Computed values

formula & symmetry & method & ΔH_mix relative to ZrMnZn4 (F-43m) and ZrMnCu4 (F-43m) [meV atom⁻¹] \\
\hline
Cu3MnZnZr & R3m & LDA & -14.33 \\